Simulation summary

Q: What does RPBE on rescaled r2SCAN geometries give for Br at a vacancy trap on the Ta sublattice of tantalum mononitride (P-62m, hexagonal) (most stable Ta vacancy site, Br with 6 N and 1 Ta neighbors) (remark: not checked against measurements; the small cell strains the interstitial, raising its energy; includes the vacancy's move to another kind of site)?
A: The interstitial Br–vacancy binding energy without zero-point correction (positive = attractive) is 4.52 eV and the vacancy trap binding energy for the bromine interstitial (attraction positive, r2SCAN ZPVE included) is 4.54 eV.

Task: estimate the optB88-vdW//rev-vdW-DF2 result for AlF2* → AlF* + F* on Al/Ru-terminated RuAl(110) (remark: this method puts whole depositions too far uphill).
Answer: reaction energy with each species adsorbed separately 0.44 eV

Q: What does r2SCAN on r2SCAN+rVV10 geometries give for a C atom (bonded to H and 2 C; one of 3 alike) of intact adsorbed MgCp2 on clean TiN(100) (at a coverage of 0.86/nm²) (remark: partly dissociated, with a bond stretched by over 18%)?
A: The net Bader charge of the carbon atom in the ground state is -0.04 e, the Bader charge on C in the core-hole state, including the charge of the hole is -1.24 e, the screening electrons gained by the adsorbate with the core hole (Bader count, which overstates charge transfer) is 0.63 and the peak-to-peak variation of the initial-state carbon 1s shift among like atoms is 0.23 eV.

Q: What does DFT (r2SCAN) give for diffusion of the interstitial N along the coincidence interface of Al3Sc(111) with N-terminated TiN(111) (1:4 lattice match, 0° rotation, strains of -3.4% and -3.4% in TiN) (remark: this method missed its lab check; an idealized interface)?
A: The defect segregation energy with respect to bulk Al3Sc (negative = bound) is -0.22 eV.

Q: What does PBEsol ΔSCF on r2SCAN+rVV10 geometries give for a C atom (bonded to 3 H and C; one of 2 alike) of intact adsorbed acetone on hydroxyl-covered monoclinic ZrO2(-111) with a bridging OH density of 4.5 × 10¹⁴ cm⁻² (at a coverage of 0.75/nm²) (remark: not checked against measurements; a bond of the surface opens)?
A: The C 1s chemical shift with respect to C bonded to 3 H and C in acetone vapor is -1.54 eV.

Q: What does DFT (r2SCAN) give for an excess Sn atom in non-crystalline Ta4N5 (starting positions at the largest voids, after relaxation, mean over sites) (remark: this method missed its lab check; a learned potential made the glass; other atoms move most in some hops; single hops understate the barrier to diffusion)?
A: The lowest barrier for a single hop is 2.06 eV.

Q: What does DFT (r2SCAN) give for wurtzite Al0.67Sc0.33N doped with 16.7% Y on the cation sites ((0001) epitaxial film, -2% biaxial strain, alloy modeled by one Al24Sc16Y8N48 SQS, polarization reversal of 48 formula units along the lowest path found without constraints) (remark: not checked against measurements)?
A: The energy barrier for polarization reversal is 53.0 meV per formula unit.

Task: estimate the RPBE ΔSCF on r2SCAN+rVV10 geometries result for a C atom (in C14H18Ru; bonded to 3 H and C; one of 2 alike) of reacted Ru(EtCp)2 (rearranged) on clean (0001) surface of ruthenium (at a coverage of 0.99/nm²) (remark: its lab check passed, but had no case like this; other products may be lower; the hole is probably overscreened in this small cell; a charge-transfer final state, so the main line may lie higher).
Answer: C 1s core-level binding energy (CLBE, Fermi-level reference, aligned to one measured peak) 285.47 eV

Q: What does r2SCAN-D4/SMD//B3LYP-D4 with no outer waters give for the aqueous conversion of [VOF(OH)(H2O)3] (distorted octahedral, doublet) to [VOF(OH)(H2O)2] (trigonal bipyramidal, doublet) (balanced with H2O(l)) (remark: not checked against measurements)?
A: The standard free energy change ΔG° at 25 °C is -16.9 kJ mol⁻¹.

Task: estimate the PBEsol on HSE06 geometries result for N on O's site next to Ti on Mg's site in MgO (Fm-3m) (charge 0, spin 1/2, about C4v symmetry, nucleus: Ti with 1 N at 1.89 Å and 5 O at 2.13 to 2.20 Å, part of the defect and with the most spin) (remark: transition-metal guests' couplings missed their lab check; the orbital term is left out, and may be large).
Answer: ⁴⁷Ti anisotropic hyperfine coupling b (A∥ = a + 2b) 15.2 MHz

Q: What does HISS give for a Ga vacancy near the interface of pseudomorphic Al0.25Ga0.75N on GaN(0001) (6.2 Å into the GaN from interface 1, the Ga face, (0001), of GaN against Al0.25Ga0.75N, at a site bonded to 4 N) (remark: one site in one model; the same calculation in HSE06 missed its lab check)?
A: The 0/-1 CTL relative to the GaN VBM is 1.74 eV, the -1/-2 CTL relative to the GaN VBM is 2.27 eV and the -2/-3 CTL relative to the GaN VBM is 2.70 eV.

Q: What does transition-state theory on HSE06-D3(BJ)//r2SCAN+rVV10 give for the ligand transfer O* + Hacnac → O-H* + acnac* (acnac = 4-iminopent-2-en-2-olate), which hands acnac to a top Al atom (originally bonded to 3 O) on pristine α-Al2O3(0001) (A = 1.37 nm² per surface cell) (remark: not checked against measurements)?
A: The log10 of the rate constant (s⁻¹) from the adsorbed state at 150 °C is 8.3, the log10 of the rate constant (s⁻¹) from the adsorbed state at 250 °C is 9.2 and the log10 of the rate constant (s⁻¹) from the adsorbed state at 350 °C is 9.8.

Q: What does DFT (r2SCAN) give for an In atom (bonded to 6 O; 3.94 Å from the defect) at an O vacancy with one H 4.2 Å away (charge -1; as H on metal; the missing O was bonded to 2 In and 2 Ga; the metals nearest to the vacant site are In at 1.6 Å, Zn at 1.8 Å, Ga at 1.9 Å, Ga at 3.1 Å and Ga at 3.6 Å) in amorphous indium gallium zinc oxide with an atomic ratio of In:Ga:Zn = 2:3:1 (remark: such values missed their lab check, which had only other elements; a learned potential made the glass; it may ionize in a larger cell; metals trap two of the electrons, and in HSE06 such forms are almost never as stable as charge +1)?
A: The C_Q (e²qQ/h) of ¹¹⁵In is 215 MHz and the EFG asymmetry parameter η is 0.83.

Task: estimate the DFT-PBEsol result for the 8-formula-unit CaTiO3 perovskite supercell with 4 Nd substituted for Ca and 4 Al for Ti (one SQS supercell relaxed to zero stress, P1 symmetry, pseudocubic a ≤ b ≤ c) (remark: not checked against measurements; the perovskite cell's tilts and polarity may come from its cation order; includes local shifts around the defects).
Answer: site-averaged Ti polar displacement δ_a 0.004 Å, average Ti polar off-centering along b 0.025 Å and polar displacement parallel to c averaged over titanium sites 0.009 Å

Q: What does LAK ΔSCF on r2SCAN geometries give for the amorphous oxide of Ga and Zn in the atomic ratio 1:1 (defect-free) (remark: such values missed their lab check; a learned potential made the glass)?
A: The shift of the mean BE(O 1s) − BE(Zn 2p) versus crystalline ZnO, maximum over 8 quenched samples is 0.06 eV and the 1-standard-deviation spread of the change in the mean oxygen 1s minus zinc 2p binding energy difference over 8 quenched samples is 0.1 eV.

Task: estimate the rev-vdW-DF2 result for the band of the C-C stretch of C bonded to three C and Ru (mixed with the antisymmetric deformation of CH3 bonded to C; one mode per cell) at the reacting site after the step Ru(dmbd)(CO)3 → Ru(dmbd)(CO)2* + CO* (dmbd = 2,3-dimethylbutadiene) on clean (110) surface of molybdenum (A_cell = 1.1 nm²) (remark: not checked against measurements; the product may have lower forms).
Answer: IR intensity per cell with the field normal to the surface 4.8 km/mol

Q: What does r2SCAN ΔSCF give for a Ti atom (bonded to 4 N at 2.05 to 2.13 Å and 2 O at 2.14 to 2.21 Å; bonded to the added N; in the electrode's outer plane that the polarization points towards) at N on O's site (1.5 Å outside the electrode's outer plane that the polarization points towards) in a stack of orthorhombic Hf0.5Zr0.5O2 between TiN(111) electrodes with 5.6 more O per nm² (remark: atoms' shifts narrowly missed their lab check; one small model of the interface; the oxide has a head-to-head domain wall)?
A: The Ti 2p3/2 XPS peak position in binding energy (E_F = 0, calibrated to one measured peak) is 454.86 eV and the Ti 2p core-electron binding energy (CEBE) minus its mean inside the electrode without the defect is -0.30 eV.

Task: estimate the DFT (r2SCAN) result for a Hf dopant on a Ge site adjacent to a N dopant on an O site in α-quartz germanium oxide (lowest-energy configuration for each charge state) (remark: the supercell may bias an open shell's anisotropy; not checked against measurements).
Answer: ∂E^f/∂ε_biax, (001) plane, tensile ε > 0, q = +1, E_F = VBM -39 meV/%, lowest slope of formation energy vs. tensile strain among defect orientations, uniaxial stress along [100], charge +1, Fermi level at the valence band maximum -61 meV/% and strain coefficient of the formation energy (tension positive) for uniaxial loading along [100] with free lateral relaxation, most positive over orientations, charge +1, Fermi level at E_V 42 meV/%

Task: estimate the r2SCAN+rVV10 result for a Si atom (in a molecule with no bond to the surface; bonded to 4 O) of intact adsorbed Si(OEt)4 on α-cristobalite SiO2 (101) with a trimethylsiloxy grafting density of 2.4 nm⁻² and a surface OH density of 2.4 nm⁻² (at a coverage of 0.61/nm²) (remark: one of several forms of this termination).
Answer: min. Si-O bond distance 1.62 Å, Si-O bond length (max) 1.63 Å and height relative to the topmost heavy atom of the surface before adsorption 0.6 Å

Task: estimate the r2SCAN on HSE06 geometries result for N on O's site next to interstitial H in hexagonal La2O3 (P-3m1) (charge +1, spin 1/2, on the O site with 6 La at a mean 2.73 Å, about C1 symmetry, nucleus: La with 6 O at 2.31 to 2.79 Å and 1 N at 2.80 Å, 2.8 Å from the atom with the most spin) (remark: this charge is never the stable one).
Answer: Voronoi spin population of the atom 0.006 electrons

Q: What does binary-encounter-Bethe (BEB) theory on G0W0 levels//ωB97X-D3(BJ) give for gaseous AlH2(NEt2) (name: (diethylamido)dihydridoaluminium) (remark: this method missed its lab check)?
A: The σ_max (total electron-impact ionization) is 18.2 Å².

Task: estimate the LAK on r2SCAN geometries result for Mo-doped Zn2SnO4 (P4122), 6.25% Mo_Zn, 1.5×10²¹ cm⁻³ (neutral impurity under periodic boundary conditions, site surrounded by 6 O, cell held at the undoped r2SCAN lattice, without spin-orbit coupling) (remark: not checked against measurements).
Answer: energy shift of the top of the valence band on doping, with the cores of the host atoms lined up -0.092 eV, unfolded weight at the valence band edge E_v 84 %, Mo share of the VB edge 0.5 %, VBM exchange splitting ΔE_ex (minority − majority) 0.023 eV, shift of the conduction band minimum on doping, referenced to the host atomic cores 0.002 eV and CBM spectral weight 98 %

Task: estimate the r2SCAN with semicore states result for an O atom (bonded to 4 In at 2.10 to 2.29 Å) in amorphous indium gallium zinc oxide with an atomic ratio of In:Ga:Zn = 3:1:1 (undefected host, quenched structure no. 6) (remark: such values missed their lab check; a learned potential made the glass).
Answer: ¹⁷O quadrupole coupling C_Q (eQV_zz/h) 2.25 MHz

Task: estimate the TASK on r2SCAN geometries result for cubic ZnS (F-43m) with a 6.25% In fraction on the Zn sublattice (1.6×10²¹ cm⁻³) (periodic charge-neutral doping, pristine r2SCAN lattice constants, SOC not included) (remark: not checked against measurements; one dopant per cell can't show mixed charge states).
Answer: number of free carriers each dopant contributes to the host bands 0.00

Task: estimate the RPBE//r2SCAN+rVV10 result for initially bare 4H-SiC(11-20), after adsorbing 1.9 Cl per nm² (1.07 nm² cell) (remark: r2SCAN+rVV10 missed its lab check on level shifts).
Answer: vacuum level shift relative to the unmodified surface, referenced to the electrostatic potential deep in the slab 0.31 eV

Task: estimate the DFT (r2SCAN) result for an In atom (with a share of the trapped electrons; neighbours O at 2.16, 2.29, 2.31, 2.32 and 2.43 Å; nearest metal In at 2.92 Å; 1.91 Å from the defect) at an O vacancy holding one H (charge -1; as H on metal; the missing O was bonded to 4 In; nearest metals In at 1.8 Å, In at 1.9 Å, In at 2.1 Å, In at 2.8 Å and Ga at 3.7 Å) in amorphous indium gallium zinc oxide with an atomic ratio of In:Ga:Zn = 5:1:3 (remark: not checked against measurements; a learned potential made the glass; it may ionize in a larger cell; metals trap two of the electrons, and in HSE06 such forms are almost never as stable as charge +1; without the cell's charged background, about 0.2 eV higher per unit of positive charge; with the core hole its sign may differ).
Answer: initial-state In 1s core-level binding energy shift relative to the In average in the defect-free film 0.26 eV and initial-state In 1s core-level binding energy shift relative to the same atom in the defect-free structure 0.33 eV

Q: What does r2SCAN+rVV10 give for SiH2(NHtBu)2 adsorbed on bare Si0.5Ge0.5(100), with buckled dimers (p(2×2)) (molecular adsorbate, areal density 0.41 nm⁻²) (remark: one random arrangement of the alloy; at best metastable, as a reacted form is lower in r2SCAN+rVV10)?
A: The shortest N-Si bond length between adsorbate and surface is 1.96 Å, the maximum change in Si–N bond length upon adsorption is 0.165 Å, the maximum change in C–N bond length upon adsorption is 0.080 Å and the maximum change in Si–H bond length upon adsorption is -0.018 Å.

Q: What does rev-vdW-DF2 give for SiH3CH3* → CH3* + SiH3* on silicon-terminated tetragonal MoSi2(112) with 8.1 preadsorbed Cl/nm² (lateral cell area: 1.24 nm²) (remark: this method missed its lab check on clean surfaces' barriers; the surface itself rearranges; the layer rearranges into a higher form than its reference, and a lower one may exist; the layer has a lower arrangement that the search missed; may include a further rebuilding of the surface)?
A: The reverse activation barrier from the separately adsorbed products is 1.65 eV.

Q: What does RPBE on r2SCAN geometries give for Zr substituted at the Ta position in non-crystalline Ta50Si20N30 (sample mean, one value per site) (remark: not checked against measurements; a learned potential made the glass; sites were chosen for an easy hop of the host's atom)?
A: The solute–vacancy binding energy for an adjacent Ta vacancy (positive = attraction) is 0.28 eV and the activation energy of the vacancy hop relative to that of Ta itself (difference in barriers minus vacancy binding) is -0.72 eV.

Q: What does r2SCAN with semicore states give for an In atom (bonded to 5 O at 2.10 to 2.28 Å) in amorphous indium gallium zinc oxide with an atomic ratio of In:Ga:Zn = 2:1:3 (undefected host, quenched structure no. 7) (remark: such values missed their lab check, which had only other elements; a learned potential made the glass)?
A: The C_Q (e²qQ/h) of ¹¹⁵In is 210 MHz.

Task: estimate the DFT (r2SCAN) result for an O atom (bonded to 3 In and 1 Zn; 3.77 Å from the defect) at interstitial H (charge +1; as a hydroxyl; nearest metals Zn at 2.5 Å, Zn at 2.6 Å, In at 2.8 Å, In at 2.8 Å and In at 3.2 Å) in amorphous In-Ga-Zn oxide (In:Ga:Zn = 2:1:2) (remark: not checked against measurements; a learned potential made the glass; includes a lasting rearrangement of the glass; without the cell's charged background, about 0.2 eV higher per unit of positive charge; with the core hole its sign may differ).
Answer: initial-state O 1s core-level binding energy shift relative to the O average in the defect-free film 0.66 eV and initial-state O 1s core-level binding energy shift relative to the same atom in the defect-free structure 0.19 eV

Task: estimate the HISS result for a B interstitial in c-boron nitride (M_tot = 0 μ_B at q = +3, M_tot = 1 μ_B at q = +2) (remark: one charge is never the lowest (negative U); one vibration describes it poorly; other motions may carry the capture; from an extrapolated curve; such barriers missed their lab check, and real ones can be far lower).
Answer: E_b (Marcus), hole capture, q = +2 0.08 eV